Simulation summary

| crystal | symmetry | theory | remark | mixing energy relative to Ga<sub>2</sub>S<sub>3</sub> and Al<sub>2</sub>S<sub>3</sub> in the Cc structure [meV per atom] |
|---|---|---|---|---|
| AlGa<sub>3</sub>S<sub>6</sub> | P1 | HSE06 | doubtful: it includes the strain energy of another functional's geometry | 1.389 |